| compound | space group | case | functional | remark | calculated band gap [eV] |
|---|---|---|---|---|---|
| Cr2Rh3 intermetallic | I4/mmm, No. 139 | (1 0 1) surface, 7.8 Å thick | r²SCAN | doubtful | 0.0 |
| InGa2As2Sb (0 1 0) | Cm, No. 8 | 8.4 Å thick | r²SCAN+D4 | - | 1.2 |